At the GGA-PBEsol level, AlGa2Ir3 (space group #123) shows a formation enthalpy of -0.57 eV per atom.
According to rSCAN, Sc2SbTe (space group #123) has a formation enthalpy of -1.24 eV per atom.
According to RPA@r2SCAN, HfTeS4 (space group C2/m) has a formation enthalpy of -0.89 eV per atom.
According to r²SCAN, RbBaP (space group F-43m) has a formation enthalpy of -0.79 eV per atom.
According to PET-OMat-S (machine-learned potential), AgNi4Sc (space group #216) has a formation enthalpy of -0.31 eV per atom.
According to GGA-PBEsol, PdCaO3 (space group #182) has a formation enthalpy of -1.55 eV per atom.
According to r²SCAN, GaAl4P2N3 (space group C2) has a formation enthalpy of -0.94 eV per atom.
According to GGA-PBEsol, Ag2La2Mg2SiGe3 (space group #5) has a formation enthalpy of -0.55 eV per atom.